## individual NO molecule on an unsupported graphene monolayer containing a single-ring six-vacancy cluster with 6 O_C substitutions on its rim
rev-vdW-DF2 on r²SCAN+rVV10 geometries results
remark: r2SCAN+rVV10 missed its lab check on the few such cases measured
adsorption energy (in its physisorption well on the way in, negative if bound): -0.193 eV
adsorption energy (in its physisorption well on the way out, negative if bound): -0.101 eV